MgZn7O8 [R3m], Sn substituting for Zn (site 4 of 7), 1 in 21 by r2SCAN → total spin magnetic moment of the cell 0.000 μ_B, maximum site-projected spin moment 0.000 μ_B
PrCuSb2 [P4/nmm], (1 0 0)-oriented surface, d_slab = 4.3 Å by rVV10+U → net spin moment 0.5 μB per atom
La3Ru2Sn7 [P2/m], Al substituting for Sn (site 2 of 4), 1 in 14 by MACE-MPA-0 (machine-learned potential) → energy of substitution 0.2 eV
MgAuAg3 [Cmcm], (0 1 0)-oriented surface, d_slab = 10.4 Å by r2SCAN → average nearest-neighbor distance 2.865 Å, distance between the top and bottom atomic planes of the slab 8.321 Å, min. internuclear distance 2.864 Å
TiBr2Cl [Ama2] by rVV10 → enthalpy of formation -1.6 eV/atom
HfAgZn, (100) film, about 8 Å thick (on the ordered crystal's own axes) by PBEsol → near-Fermi-level density of states (DOS, window half-width ≈ 0.2 eV) 0.839 states/eV per atom
Sr2MgAu3Ga4 [P-4m2], neutral magnesium self-interstitial, 30-atom supercell, referenced to the pure elements by r2SCAN (remark: doubtful: it includes the strain energy of another functional's geometry) → E_f 2.0 eV
TlCoB2O6 [R-3], neutral oxygen vacancy, 30-atom supercell by HSE06 → calculated energy of the lowest unoccupied state relative to the highest occupied state 0.549 eV, total spin magnetic moment of the cell 10 μ_B, maximum site-projected spin moment 3.166 μ_B
ZrIrSn [Pnma] by MS-PBEl (remark: doubtful: it includes the strain energy of another functional's geometry) → enthalpy of formation -0.7 eV/atom
Mo3Al8 [C2/m] by HSE06 → near-Fermi-level density of states (DOS, window half-width ≈ 0.4 eV) 0.071 states/eV per atom
CdZn2S2Te [P3m1], neutral lithium at an interstitial site, 24-atom supercell by r²SCAN+D3(BJ) → calculated largest gap near E_F 0.758 eV, calculated energy of the lowest unoccupied state relative to the highest occupied state 0.000 eV
Cu9SbAs2S12 [I-42m], P substituting for As, 1 in 4 by LDA → near-Fermi-level density of states (DOS, window half-width ≈ 0.4 eV) 0.243 states/eV per atom